- Hf₅Al [P6̄2m]: r2SCAN meta-GGA DOS within ~0.4 eV of EF 0.695 states/eV per atom